Computed values

formula & symmetry & case & theory & remark & result \\
\hline
AuCd & R-3m & - & SCAN+rVV10 & doubtful & average Fermi velocity 12.01 10⁵ m/s \\
Ag3Al & Cmmm & with the lattice vectors of Zn3Al & PBEsol & doubtful & average Fermi velocity 9.723 10⁵ m/s \\
ScInGaAl & Pmmm & - & TM & doubtful & average Fermi velocity 6.119 10⁵ m/s \\
SrPd & R-3m & - & r2SCAN & doubtful & average Fermi velocity 2.988 10⁵ m/s \\
AgGa3 & P4/mmm & - & SG4 & doubtful & average Fermi velocity 10.22 10⁵ m/s \\
PdNiAuIn & Pmmm & -3% biaxial strain in the (001) plane, other dimensions held & rev-vdW-DF2 & doubtful & average Fermi velocity 4.401 10⁵ m/s \\
ordered Zn0.5Mg0.5 & R-3m & - & r2SCAN & doubtful & average Fermi velocity 9.133 10⁵ m/s \\
ordered CuIn0.5Ga0.5 & P4/mmm & - & r2SCAN+SOC & doubtful & average Fermi velocity 8.726 10⁵ m/s \\
lanthanum dibromide (LaBr2) & R3m & +1.2% isotropic strain within the (0001) plane & HSE06+D3(BJ) & - & average Fermi velocity 1.555 10⁵ m/s; strain-induced change in total energy 1.767 meV/atom; mean in-plane normal stress in the tension-positive convention 0.727 GPa \\
AgPd & I41/amd & - & r2SCAN & doubtful & average Fermi velocity 5.889 10⁵ m/s \\
Ni2CuIn & P4/mmm & - & HSE06 & doubtful & average Fermi velocity 5.679 10⁵ m/s \\
NiPt & Pm-3m & - & vdW-DF3-opt2 & doubtful & average Fermi velocity 2.909 10⁵ m/s \\
Zr2CuGe & P4/mmm & with the lattice vectors of Ti2CuGe & HSE06 & doubtful & average Fermi velocity 4.609 10⁵ m/s \\
MgRh2In & Fm-3m & - & HSE06 & doubtful & average Fermi velocity 8.929 10⁵ m/s \\
ordered ScTe0.5S0.5 & R3m & under biaxial strain of +2% in the (11-20) plane, other dimensions fixed & PBEsol & - & average Fermi velocity 2.819 10⁵ m/s; strain-induced change in total energy 10.76 meV/atom; mean in-plane normal stress in the tension-positive convention 4.047 GPa \\
CsCl-type MnPd & - & +1% isotropic strain within the (110) plane & LDA & not the ground state; doubtful & average Fermi velocity 4.335 10⁵ m/s \\
PdCd & Pm-3m & with the lattice vectors of PdIn & r2SCAN & doubtful & average Fermi velocity 8.220 10⁵ m/s \\
L12 PtPd3 & Pm-3m & under biaxial strain of -3% in the (001) plane, other dimensions fixed & MS-B86bl & doubtful & average Fermi velocity 2.816 10⁵ m/s \\
GaAg3 & Pm-3m & - & PBEsol & doubtful & average Fermi velocity 11.46 10⁵ m/s \\
MgScZr & P3m1 & - & PBEsol+SOC & doubtful & average Fermi velocity 2.119 10⁵ m/s \\
TaCu2Al & P4/mmm & with the lattice vectors of TaRh2Al & PBEsol & doubtful & average Fermi velocity 5.856 10⁵ m/s \\
LaInZnSn & Pmmm & - & HISS+SOC & doubtful & average Fermi velocity 6.871 10⁵ m/s \\
Zr2TiGa & P4/mmm & with the lattice vectors of Zr2TiSn & WC & doubtful & average Fermi velocity 2.404 10⁵ m/s \\
AgZn3 & I4/mmm & on the lattice of PdZn3 & PBEsol & doubtful & average Fermi velocity 11.41 10⁵ m/s \\